With DFT (PBEsol), we obtain for the band of the C-C stretch of CH3 bonded to C (mixed with the wag of CH2 bonded to C and Si; one mode per cell) at the reacting site after the step Si-H* + Si(nPr)Cl3 → Si-Si(nPr)Cl2* + HCl on Si(100)-(2×1)-H phase with all dimers doubly occupied as H–Si–Si–H (lateral cell size 1.2 nm²) (remark: not checked against measurements; the product may have lower forms) an IR band intensity per simulation cell (electric field along the surface normal) of 0.0 km/mol.

With rev-vdW-DF2, we obtain for the band of the antisymmetric C-H stretch of CH3 bonded to C (5 modes per cell) at the reacting site before the step O-H* + O-Hf(NEtMe)3* → (O)2Hf(NEtMe)2* + HNEtMe (earlier: Hf(NEtMe)4 binds at O-H and loses NEtMe as HNEtMe) on a-SiO2 terminated by OH at an areal density of 4.1 nm⁻² (lateral cell size 1.5 nm²) (remark: not checked against measurements; one small patch, and a learned potential made the glass) an IR band intensity per simulation cell (electric field along the surface normal) of 32 km/mol.

Calculations on the band of the symmetric N-H stretch of weakly hydrogen-bonded NH2 bonded to Si (one mode per cell) at the reacting site after the step N-H* + HfCp(NMe2)3 → N-Hf(C5H5)(NMe2)2* + HNMe2 on β-Si3N4(0001) functionalized with NH2 at 6.0/nm² and NH at 6.0/nm² (lateral cell size 1.5 nm²) with r²SCAN+rVV10 (remark: not checked against measurements; the product may have lower forms) yield an IR band intensity per simulation cell (electric field along the surface normal) of 2.7 km/mol.